First-principles data

Formula & Space group & Method & Ti–N nearest-neighbor distance [angstrom] & Au–Ti nearest-neighbor distance [angstrom] \\
\hline
AuTi4N3 & P63/mmc & r2SCAN meta-GGA & 2.06 & 2.85 \\